Calculated properties

According to r²SCAN, the Ca-Mn-Ni compound Ca2MnNi6 [Imm2, orthorhombic] has a total magnetic moment per atom of 0.75 μ_B/atom. At the r²SCAN level, the cesium gold sulfide CsAuS2 [P2/c, monoclinic] shows a total magnetic moment per atom of 0.00 μ_B/atom. According to GGA-PBEsol, the Nd-Mg-Pt compound NdMg5Pt3 [Amm2, orthorhombic] (remark: 4f moments left out) has a total magnetic moment per atom of 0.00 μ_B/atom. At the HSEsol level, K2GeP2 [Ibam, orthorhombic] shows a total magnetic moment per atom of 0.00 μ_B/atom. At the r²SCAN+D4 level, YTeBr [Pmmn] shows a total magnetic moment per atom of 0.00 μ_B/atom. At the r²SCAN+rVV10 level, orthorhombic perovskite BaTiO3 shows a total magnetic moment per atom of 0.00 μ_B/atom. At the r²SCAN level, the nickel hydride NiH [F-43m, cubic] shows a total magnetic moment per atom of 0.00 μ_B/atom. According to GGA-PBE, CaIBr [P21/m, monoclinic] has a total magnetic moment per atom of 0.00 μ_B/atom. At the r²SCAN+rVV10 level, ordered Cs0.2K0.8Cl [C2/m, monoclinic] shows a total magnetic moment per atom of 0.00 μ_B/atom. According to r²SCAN, Fe2Ni3Be [P4/mmm] (remark: the magnetic order is undecided) has a total magnetic moment per atom of 1.17 μ_B/atom. At the r²SCAN level, the Gd-Ir compound GdIr [Cmcm, orthorhombic] (remark: the magnetic order is undecided) shows a total magnetic moment per atom of 0.00 μ_B/atom. According to r²SCAN, the V-Mo-Be compound VMoBe4 [F-43m, cubic] has a total magnetic moment per atom of 0.00 μ_B/atom. At the HSE06 level, Cs2FeF6 [I4/mmm] shows a total magnetic moment per atom of 0.44 μ_B/atom. At the r²SCAN level, the lanthanum iron rhenium oxide La3Fe2Re2O12 [P1, triclinic] (remark: the magnetic order is undecided) shows a total magnetic moment per atom of 0.26 μ_B/atom. According to HSE06+D3, Hg3(AsO4)I [P21/m, monoclinic] has a total magnetic moment per atom of 0.00 μ_B/atom. According to r²SCAN, ZrNbAl [I4/mmm] has a total magnetic moment per atom of 0.00 μ_B/atom.